{"formula": "corundum-type Mg4Ta2O9", "sg": "P-3c1", "xc": "r²SCAN", "ε(0)": 11.7, "lab value": "static permittivity = 11.5 (ceramic, microwave frequency)"}
{"formula": "PbF2", "sg": "Fm-3m", "xc": "r²SCAN0", "ε(0)": 34.7, "lab value": "static permittivity = 29 (fluorite, single crystal, 298 K)"}
{"formula": "cadmoselite (CdSe)", "xc": "RPBE", "ε(0)": 11.9, "lab value": "static permittivity = 10.6 (hexagonal, 298 K)"}
{"formula": "MnNb2O6", "sg": "Pbcn", "xc": "revPBE+D3", "remark": "D3 may have made this false", "ε(0)": 27.6, "lab value": "static permittivity = 20.9 (ceramic, at 6.8 GHz)"}
{"formula": "sapphire (Al2O3)", "xc": "LDA", "ε(0)": 10.0, "lab value": "static permittivity = 9.4 (96% alumina ceramic)"}
{"formula": "grossular (Ca3Al2Si3O12)", "xc": "RPBE", "ε(0)": 10.2, "lab value": "static permittivity = 7.6 (grossularite garnet)"}
{"formula": "SmPO4", "sg": "P21/c", "xc": "RPBE", "ε(0)": 13.8, "lab value": "static permittivity = 11.1 (ceramic, microwave frequency)"}
{"formula": "orthorhombic LaGaO3", "sg": "Pnma", "xc": "HSEsol", "ε(0)": 24.7, "lab value": "static permittivity = 26 (orthorhombic perovskite)"}